Computed values

We ran DFT (r2SCAN) on W₂CuGaAl₄ in Pmm2, orthorhombic and found that its D_calc is 8.76 g/cc, its energy relative to competing phases is 21 meV/atom, its cohesion energy is 4.79 eV atom⁻¹ and its N(E_F) is 0.07 per eV per atom. When Rb2NaSbSe2S2 in Fmm2 is calculated with r2SCAN+rVV10, the D_calc is 3.75 g/cc, the energy relative to competing phases is 6 meV/atom and the cohesion energy is 3.15 eV atom⁻¹. We ran DFT (r2SCAN) on Ta₄CrSi₃ in I4/mcm, tetragonal and found that its D_calc is 11.83 g/cc, its energy relative to competing phases is -1 meV/atom, its cohesion energy is 6.75 eV atom⁻¹ and its N(E_F) is 0.27 per eV per atom. We ran r2SCAN+rVV10 on TaBSe₃ in P3m1, trigonal and found that its D_calc is 7.60 g/cc, its energy relative to competing phases is 163 meV/atom, its cohesion energy is 5.04 eV atom⁻¹ and its N(E_F) is 0.11 per eV per atom. When Y₃C₁₂Sb₂ in P-3m1, trigonal is calculated with rev-vdW-DF2, the D_calc is 4.62 g/cc, the energy relative to competing phases is 25 meV/atom and the N(E_F) is 0.20 per eV per atom. We ran DFT (r2SCAN) on Ti₂WRe₅ in R-3m, rhombohedral and found that its D_calc is 16.81 g/cc, its energy relative to competing phases is 24 meV/atom, its cohesion energy is 7.13 eV atom⁻¹ and its N(E_F) is 0.42 per eV per atom. We ran r2SCAN+rVV10 on Tl2Hg2ZnS4 in C2/c and found that its D_calc is 7.63 g/cc and its energy relative to competing phases is 6 meV/atom. We ran DFT (r2SCAN) on NaSc₄B₄O₂N in P-3m1, trigonal and found that its D_calc is 3.74 g/cc, its energy relative to competing phases is 70 meV/atom, its cohesion energy is 6.15 eV atom⁻¹ and its N(E_F) is 0.19 per eV per atom. When NdPaO₄ in I4₁/amd, tetragonal is calculated with r2SCANh, the D_calc is 8.97 g/cc and the energy relative to competing phases is 25 meV/atom. We ran r2SCAN+rVV10 on TaRe in Pm-3m, cubic and found that its D_calc is 18.98 g/cc, its cohesion energy is 8.68 eV atom⁻¹ and its N(E_F) is 0.207 per eV per atom. We ran hybrid DFT (HSE06) on LaSmO2Te in I4mm and found that its D_calc is 6.99 g/cc and its energy relative to competing phases is 7 meV/atom. When (NO)(SO₂)(BF₄) in P-1, triclinic is calculated with rev-vdW-DF2, the D_calc is 1.94 g/cc and the energy relative to competing phases is 93 meV/atom.